As2HgIn in #122 / DFT-PBE / mean atomic volume 29.4 A^3/atom
CsH in Pm-3m / r2SCAN+rVV10 / total magnetic moment per atom 0.00 Bohr magnetons per atom
BrCl2Gd in #11 / r2SCAN+rVV10 (remark: the magnetic order is undecided) / total magnetic moment per atom 1.75 Bohr magnetons per atom
C4MoReW2(10-10) surface in #156 / learned potential, on a structure that it relaxed and DFT didn't / nitrogen adsorption energy predicted by a machine-learning interatomic potential on a structure optimised by the potential rather than by DFT -1.13 eV
half-Heusler LuPtBi in F-43m / r2SCAN+rVV10 / calculated density 13.44 g/cm^3 / energy above the lowest-energy combination of other phases -169 meV atom⁻¹ / cohesion energy 5.51 eV atom⁻¹ / DOS(EF) 0.03 per eV per atom
InSbO4 in P21212, (011) surface / r2SCAN+rVV10 / VBM depth below vacuum (semi-local functional) 7.92 eV / electron affinity at the semilocal level 6.52 eV
NiRhGa3 in P3m1 / DFT-PBE / calculated VBM–CBM gap 0.00 eV
CsPZn in #194 / the study of doping limits (r2SCAN+rVV10, against HSE06's band edges) / p-type doping limit relative to the valence band maximum -0.62 eV / upper limit of the Fermi level under n-type doping, measured down from the CBM -0.86 eV
AgPd2Sc3Sm3 in #189 / DFT-r2SCAN / calculated density 6.88 g/cm^3 / DOS(EF) 0.827 per eV per atom
orthorhombic perovskite AlO3Sc, gap: HSE06 / the Bethe-Salpeter equation (on r2SCAN's bands) / BSE binding energy of the lowest singlet exciton 0.888 eV / energy separation from S1 to the first bright excitonic state 120 meV / splitting between the lowest singlet and the first non-dark singlet 120 meV / total oscillator strength of the first bright excitonic transition 0.41 per nm³ / polarization-maximized oscillator strength of the lowest bright excitonic transition 1.2 per nm³ / E(S1) − E(T1) 70.9 meV
CsPb2PtRh in #12 / DFT-PBE / mean atomic volume 30.7 A^3/atom
V8C7 in Fm-3m, (100) surface / r2SCAN+rVV10 / surface energy 1.88 J m-2